Bi₂CuRhO₆ (space group #14) by r2SCAN+U -> atomic volume 12.4 Å^3/atom
LaAu₂Zn₅ (space group #71) by r2SCAN -> ΔE_f -0.41 eV/atom